Calculated properties

We ran GGA-PBE on Ga5AlN6 in Cm and found that its shortest distance from Al to its first shell of neighbours is 1.905 Å and its longest distance from Al to its first shell of neighbours is 1.922 Å.
Measurements on unstrained AlP (F-43m) find a smallest direct gap of 3.6 eV (298 K, at zone centre). When zinc-blende aluminum phosphide in F4̄3m (biaxially strained by +1.6% in the (110) plane, cell otherwise fixed) is calculated with PBE0, the calculated smallest direct gap is 4.376 eV.
When NbTa₂N₃ in R32 is calculated with GGA-PBEsol, the volume is 10.6 Å³ per atom.
We ran GGA-PBE on Fe₂MnSi in Fm3̄m (-2% strain applied along the [111] axis) and found that its calculated band gap is 0.00 eV.